Computed values

- Cs3SbS4 (Pnma): DFT-r2SCAN formation energy -1.12 eV/atom
- BaPaTaO6 (Pna21, No. 33): DFT-r2SCAN calculated minimum direct energy gap 3.69 eV
- Ir2Te3Se3(110) (Pmn21, No. 31): r2SCAN+rVV10 surface energy γ 0.82 J/m²
- Hf3In2B4 (P-3m1, No. 164): DFT-r2SCAN volume per atom 14.1 Å³ per atom
- Ba2Mg2Zn2B3As4N3 (P-1): DFT-r2SCAN formation energy -1.09 eV/atom
- Ba3AuO4(101) (Pmma, No. 51): DFT-r2SCAN (remark: may be polar) surface energy γ 0.73 J/m²
- MgHgSi2N4 (I-4), (100) surface: DFT-r2SCAN surface energy γ 2.56 J/m²
- Li2PtO3 (lithium platinate) (C2/m, No. 12): DFT-HSE06 magnetic moment per atom 0.00 μ_B/atom
- Pd3Hg2Se (Cmcm, No. 63): DFT-r2SCAN magnetic moment per atom 0.00 μ_B/atom
- InGa3Sb4 (P-43m, No. 215): HSE06 with spin-orbit coupling minimum direct gap minus fundamental gap from HSE06 with spin-orbit coupling 0.00 eV, HSE06 energy gap without minus with spin-orbit interaction 0.25 eV
- Li3PtAl (R3m, No. 160): DFT-r2SCAN formation energy -0.57 eV/atom
- Al2AsSCl (Pmm2, No. 25): r2SCAN+rVV10 volume per atom 25.9 Å³ per atom
- CuAlS2 (Pna21): r2SCAN+rVV10 shear modulus G 37 GPa, Young's modulus 98 GPa
- Mg2HfTi2CN4 (R3m), dilute Cu solute: DFT-r2SCAN dilute heat of solution of Cu 3.15 eV, Cu solution enthalpy at saturation 3.26 eV, Cu solute misfit volume ΔV 9.3 Å3, excess of the dissolution enthalpy at saturation over its element-referenced value 0.11 eV
- Y3ZnPO3F2 (P4/nmm, No. 129): DFT-r2SCAN bulk modulus B0 111 GPa
- Zn2P2S6 (zinc phosphorus trisulfide) (C2/m, No. 12): DFT-HSE06 formation energy -0.51 eV/atom
- Ni2ZrSn (Fm-3m, No. 225): DFT-r2SCAN shear modulus G 54 GPa, Young's modulus 146 GPa
- WCoB (Pnma, No. 62): the RPA on the rivals' mixture (on r2SCAN's orbitals) RPA energy with respect to decomposition products -33 meV per atom
- Cs7LiPt4Br8Cl16 (Cmm2, No. 35): HSEsol (remark: without LO-TO splitting) maximum zone-center phonon frequency (no LO-TO splitting) 347 1/cm
- Cs4Li3MgBiTe3 (C2/m, No. 12): HSE06+D3 calculated electronic band gap 2.01 eV
- Mg2TaN3 (C2/m, No. 12): DFT-r2SCAN bulk modulus B0 200 GPa
- FeCoAl2 (I4/mmm, No. 139): DFT-r2SCAN site magnetic moment (max.) 1.96 μB, magnetisation μ0M 0.00 T, absolute value of the spin polarization at EF 0.00 %
- CuInW2O8 (C2/c, No. 15): DFT-HSE06 magnetic moment per atom 0.00 μ_B/atom
- Ni7Cu5(0001) (P63, No. 173): DFT-r2SCAN (remark: on the NiCu2 side of (0001), next to Ni) r2SCAN H2* dissociation barrier 0.10 eV, H2 dissociation TS energy (r2SCAN) -0.38 eV